First-principles data

With HSE06+rVV10 on r²SCAN+rVV10 geometries, we obtain for one In adatom on freestanding perfect 1H-WSe2 monolayer with the in-plane lattice expanded by 4% biaxially (where it lands, in a periodic sheet of 81 atoms) (remark: the spin state depends on the k-mesh) a highest filled level relative to the vacuum (on the atom's side) of -4.10 eV and a lowest empty level relative to the vacuum (on the atom's side) of -3.82 eV.

Calculations on one Sr atom on free-standing monolayer 1H-MoSe2 with a vacancy of one Mo and three of its Se neighbours (cut from the upper face) (where it lands from above, in a periodic sheet of 77 atoms) with HSE06+rVV10 on r²SCAN+rVV10 geometries yield a highest filled level relative to the vacuum (on the atom's side) of -4.69 eV and a lowest empty level relative to the vacuum (on the atom's side) of -3.87 eV.

Calculations on lone niobium atom on a free-standing one-layer 1T-HfSe2 membrane with two Se vacancies, one in each face and as near each other as possible (where it lands, in a periodic sheet of 46 atoms) with HSE06+rVV10 on r²SCAN+rVV10 geometries (remark: the spin state depends on the k-mesh) yield a highest filled level relative to the vacuum (on the atom's side) of -4.76 eV and a lowest empty level relative to the vacuum (on the atom's side) of -4.47 eV.

With r²SCAN+rVV10, we obtain for one Re atom on free-standing monolayer 1T-PtS2 with two S vacancies, one in each face and as close as they can be (where it lands, in a periodic sheet of 46 atoms) a highest filled level relative to the vacuum (on the atom's side) of -5.82 eV and a lowest empty level relative to the vacuum (on the atom's side) of -4.86 eV.

With r²SCAN+rVV10, we obtain for one Cs atom on free-standing monolayer 1H-WSe2 with a vacancy of one W and all its six Se neighbours (where it lands, in a periodic sheet of 74 atoms) a highest filled level relative to the vacuum (on the atom's side) of -4.74 eV and a lowest empty level relative to the vacuum (on the atom's side) of -4.54 eV.

With r²SCAN+rVV10, we obtain for Pb/1H-MoSe2 free-standing monolayer with one Se2 double vacancy, both Se atoms of a column removed (one Pb atom) (where it lands, in a periodic sheet of 79 atoms) a highest filled level relative to the vacuum (on the atom's side) of -4.96 eV and a lowest empty level relative to the vacuum (on the atom's side) of -4.31 eV.

With HSE06+rVV10 on r²SCAN+rVV10 geometries, we obtain for single V atom on free-standing monolayer 1H-MoTe2 with a single Mo vacancy (where it lands, in a periodic sheet of 62 atoms) a highest filled level relative to the vacuum (on the atom's side) of -4.76 eV and a lowest empty level relative to the vacuum (on the atom's side) of -4.06 eV.

With r²SCAN+rVV10, we obtain for lone rhenium atom on a free-standing one-layer 1T-ZrS2 membrane with two S vacancies, one in each face and as near each other as possible (where it lands, in a periodic sheet of 46 atoms) a highest filled level relative to the vacuum (on the atom's side) of -5.34 eV and a lowest empty level relative to the vacuum (on the atom's side) of -4.93 eV.

Calculations on one Ga atom on free-standing monolayer 1H-MoSe2 with a vacancy of one Mo and three of its Se neighbours (cut from the upper face) (where it lands from above, in a periodic sheet of 77 atoms) with r²SCAN+rVV10 yield a highest filled level relative to the vacuum (on the atom's side) of -5.16 eV and a lowest empty level relative to the vacuum (on the atom's side) of -4.59 eV.